Crystal  Space group  Theory  Result
Ba3Bi2O6  I4/mmm, no. 139  r2SCAN+rVV10  net magnetic moment μ 0.0 Bohr magnetons per atom
CaSc2O4  Pnma, no. 62  Boltzmann equation in the hybrid HSE06  fractional contribution of the wave-like channel to κ_ph at T = 300 K (BTE, HSE06 force constants) 10.29 %; anisotropy factor κ_lat(max)/κ_lat(min) at T = 300 K from the BTE with the HSE06 hybrid functional 2.39; min. principal κ_L (300 K, BTE, HSE06) 4.64 W/m·K; mean fractional phonon linewidth ⟨Γ/ω⟩ at T = 300 K from HSE06 1.9 %; orientationally averaged κ_ph at T = 300 K from the BTE with HSE06 force constants 6.80 W/m·K
Li2ThN2  P-3m1, no. 164  DFT-r2SCAN  net magnetic moment μ 0.0 Bohr magnetons per atom
LiTi4N5  I4/m, no. 87  DFT-r2SCAN  compression modulus 263 GPa
CaZrMn4Si4  P4/mmm  DFT-PBEsol  highest spin polarisation of the phonon-limited conductivity along any direction 0.00 %; magnitude of the average transport spin polarization (electron–phonon scattering only) 0.00 %; e-ph-limited resistivity at 300 K, minimised over current direction 38.06 uOhm cm
Ti4CO  I41md, no. 109  r2SCAN with the coupling to phonons  γ (r2SCAN) 6.72 mJ/(mol K²)
Hf4N3  I4/mmm, no. 139  DFT-r2SCAN  formation enthalpy -1.6 eV/atom
ordered GaSb0.5P0.5  I-42d, no. 122  AMSET without the carriers' screening of phonons (r2SCAN's bands fitted to HSE06's, with spin-orbit coupling)  AMSET-calculated hole mobility μ_h at 600 K 149 cm2/V·s; AMSET power factor S²σ at optimal hole doping at 600 K 39.8 μW/(cm K²); AMSET thermopower at 600 K for 10¹⁹ cm⁻³ hole doping 350 μV K⁻¹; ZT_max (p-type, T = 600 K, κ_ph assumed) 1.04; second-best-axis μ_p at 600 K computed with AMSET 140 cm2/V·s; hole POP scattering rate at 600 K (undoped crystal) 22.8 per ps